DFT results

hexagonal Zr7Pt3 in P63mc, neutral missing platinum atom (V_Pt), μ_Pt at the Pt-rich limit by r2SCAN meta-GGA → formation energy E_f 3.69 eV
MgMnO3 in R-3 by r2SCAN+U → lowest optical phonon frequency ω_opt(Γ) 261 cm-1
C15 CaNi2(100) surface by r2SCAN meta-GGA → work function 3.12 eV
orthorhombic ErBiO3(111) surface in Ibca by r2SCAN meta-GGA → H2 adsorption energy ΔE_ads in the molecular state from r2SCAN -0.13 eV
Ca4N2HBr in R-3m by r2SCAN meta-GGA → density ρ 3.08 g/cm³, energy above the lowest-energy combination of other phases 7 meV atom⁻¹, atomization energy per atom 3.99 eV/atom
triclinic Pd13Te2 in P-1 by r2SCAN meta-GGA → density ρ 11.44 g/cm³, energy above the lowest-energy combination of other phases 19 meV atom⁻¹, atomization energy per atom 4.00 eV/atom, density of states at the Fermi level 0.66 per eV per atom
Mg14AlBi in P-6m2 by r2SCAN meta-GGA → compression modulus 42 GPa
Ag4Mn3O8 in R32, (01-12) surface by r2SCAN+U → E_vac − E_VBM 6.23 eV
Ba(BF4)F in Pmn21 by r2SCAN meta-GGA → ΔEf -3.65 eV/atom
rhombohedral ZnSiF6(01-12) surface in R-3 by r2SCAN+rVV10 → E_vac − E_VBM 10.18 eV
monoclinic ordered Mg0.4Cd0.2Zn0.4S(100) surface in Cm by r2SCAN meta-GGA → γ_surf 0.47 J m-2
rhombohedral YIn2Te4 in R-3m by r2SCAN meta-GGA → net magnetization 0.00 μB per atom